1. monoclinic Na3Cu2OsO6 (sodium copper osmium oxide) (#12): r2SCAN meta-GGA formation energy -1.30 eV per atom
2. Tl2NiSbO5 (P1): r2SCAN meta-GGA formation energy -1.15 eV per atom
3. monoclinic Hg4CdO5 (mercury cadmium oxide) (#5): r2SCAN+rVV10 formation energy -0.60 eV per atom
4. orthorhombic TaW4C4N (#38): r2SCAN meta-GGA formation energy -0.39 eV per atom
5. monoclinic LiCuNbBr7 (lithium copper niobium bromide) (#12): r2SCAN+rVV10 formation energy -1.01 eV per atom
6. cubic K3FeF6 (potassium iron fluoride) (#225): r2SCAN+U formation energy -2.91 eV per atom
7. Na2AuH3 (R-3m): GGA-PBE formation energy -0.19 eV per atom
8. L12-ordered CoNi3: r2SCAN meta-GGA formation energy 0.02 eV per atom
9. orthorhombic HfPtGe (hafnium platinum germanide) (#62): r2SCAN meta-GGA formation energy -0.96 eV per atom
10. tetragonal Ca2SiP4 (#122): r2SCAN meta-GGA formation energy -0.82 eV per atom
11. RaVN2F4 (I-4m2): r2SCAN+U formation energy -2.56 eV per atom
12. orthorhombic NiTa2Se5: r2SCAN+rVV10 formation energy -0.83 eV per atom
13. orthorhombic U2Re2Os intermetallic (#63): r2SCAN meta-GGA formation energy 0.05 eV per atom
14. orthorhombic K2CoS2 (potassium cobalt sulfide) (#72): GGA-PBE formation energy -0.81 eV per atom
15. Na2Cu2F7 (C2/c): r2SCAN meta-GGA formation energy -2.26 eV per atom
16. Na2Ho3F11 (P1): GGA-PBEsol formation energy -3.81 eV per atom
17. trigonal K2Ba2Te2O9 (#164): HSE06 hybrid DFT formation energy -1.67 eV per atom
18. hexagonal Cs2RuO3 (cesium ruthenium oxide) (#190): r2SCAN meta-GGA formation energy -1.42 eV per atom
19. tetragonal Cs2Rb2V3F10 (cesium rubidium vanadium fluoride) (#139): r2SCAN+U formation energy -3.04 eV per atom
20. Sr2MnNbO6 (I4/mmm): r2SCAN meta-GGA formation energy -2.96 eV per atom
21. RbTi3O5N (Immm): r2SCAN+rVV10 formation energy -2.92 eV per atom
22. CsB3O5 (P212121): r2SCAN+rVV10 formation energy -2.63 eV per atom
23. orthorhombic Pd3Pb2S2 (palladium lead sulfide) (#74): r2SCAN meta-GGA formation energy -0.47 eV per atom
24. BeB7 (Cm): r2SCAN+rVV10 formation energy -0.09 eV per atom